Calculated properties

At the HSE06 level, Sr$_2$YAgSe$_4$ (space group P2/m) (pressure: 2 GPa) shows a calculated min. direct gap of 2.101 eV.

According to HSE06, BeZnTe$_2$ (space group P-4m2) has a calculated VBM–CBM gap of 2.56 eV.

According to PBEsol+DMFT, Sc$_4$Mo$_4$Sn$_3$Ge (space group I4mm) has a maximum dynamically screened moment of a d shell in the paramagnetic state of 0.100 Bohr magnetons, a maximum short-time (τ = 0) d-shell moment of 1.760 Bohr magnetons and a mass enhancement m*/m of 1.055.

At the MS-PBEl level, Cd3PFI2 (space group Pm) shows a calculated VBM–CBM gap of 1.10 eV.

According to PBEsol, NbOsSb (space group F-43m) has a volume of 19.5 Å^3/atom.

According to HSE06, CdAlB$_4$ (space group P6/mmm) (remark: doubtful: it includes the strain energy of another functional's geometry) has a formation energy per atom of 0.19 eV/atom.

At the PBEsol level, Ti$_7$GaN$_2$ (space group Fm-3m) shows a density of states within about 0.2 eV of the Fermi energy of 0.998 states/eV per atom, a shear modulus (VRH average) of 78.93 GPa, a VRH-averaged elastic modulus E of 205.9 GPa, a single-crystal elastic constant C11 of 294.1 GPa, a single-crystal elastic constant C12 of 116.2 GPa and a single-crystal elastic constant C44 of 72.88 GPa.

According to EAM (force field), PdAg5 (space group Cmmm) has a volume of 16.6 Å^3/atom.

According to HSE03, IrRh (space group I4$_1$/amd) has a calculated VBM–CBM gap of 0.00 eV.

At the r2SCAN+D3(BJ)-ATM level, KNaSb$_2$O$_4$ (space group C2) (remark: doubtful: it includes the strain energy of another functional's geometry) shows an energy relative to the composition-weighted average of KSbO$_2$ and NaSbO$_2$ in their C2/c forms of 19.14 meV per atom.

At the GFN1-xTB (tight binding) level, Cu$_2$HgBr$_2$ClI (space group P1) shows a volume of 29.2 Å^3/atom.

According to DD-RSH-CAM, Ba$_2$NF (space group R-3m) (pressure: 6 GPa) has a calculated min. direct gap of 2.324 eV.